Computed values

We ran LDA on r2SCAN+rVV10 geometries on a vacuum-separated ZrO2 (101) slab containing 6 cation planes and constructed from the tetragonal structure (space group P42/nmc) (hkl for a 3.6 × 3.6 × 5.2 Å cell, adsorbate-free, 1 Zr → Zn substitution + 1 O vacancy per 45 Å² cell, Zn in cation layer 2 (surface = 1)) (remark: the same calculation in r2SCAN+rVV10 missed its lab check; the doped film is only metastable with the dopants in the middle; includes a rearrangement of a face with the dopants in the middle) and found that its segregation energy from the film's middle (negative if favorable) is -1.115 eV per Zn.